DFT results

compound; space group; case; experimental value; theory; remark; surface energy per unit area [J/m²]
Ni3In2Sb2; Cm; (010) face, 10.2 Å film; -; DFT-LDA; doubtful: it includes the strain energy of another functional's geometry; 1.28
orthorhombic CaH2; -; (010) face, 3.5 Å film; -; DFT (PBEsol); -; 0.66
Li4NH; I41/a; (001) face, 9.8 Å film; -; CHGNet 0.3.0 (machine-learned potential); -; 0.53
211 MAX phase Nb2AlC; -; (10-10) face, 8.1 Å film; -; DFT (PBE); -; 2.77
TaW2; Fmmm; (001) face, 20.3 Å film; -; PW91; doubtful: it includes the strain energy of another functional's geometry; 3.07
ScGaN2; Pmmn; (010) face, 4.5 Å film; -; revTPSS; doubtful: it includes the strain energy of another functional's geometry; 1.02
TiO2; P6222; (11-20) face, 9.5 Å film; TiO2 (rutile, P42/mnm): mean surface energy = 2.2 J/m² (calorimetry); r2SCAN meta-GGA; -; 0.70
Al3P2As; Imm2; (010) face, 11.8 Å film; -; r2SCAN meta-GGA; doubtful: it includes the strain energy of another functional's geometry; 1.03